Calculated properties

non-crystalline HfO$_2$ carrying 6.7 fluorine atoms per nm² of surface, surface Hf atom (bonded to 7 O, and to F of the adsorbate; 4.5 Å below the adsorbate-free surface's top heavy atom) beside reacted F2 (split into 2 × F (on Hf)), areal coverage of 0.84 per square nanometer by HSE06 ΔSCF on r2SCAN+rVV10 geometries (remark: its lab check passed, but had no case like this; one small patch, and a learned potential made the glass; the surface is metastable, as it has a lower form; its calibration, in a metal, may not carry over; other products may be lower; less sure for a transition metal in a compound) => core-level Hf 4f7/2 binding energy (from the vacuum level of the adsorbate-free surface, calibrated to one measured line) 22.07 eV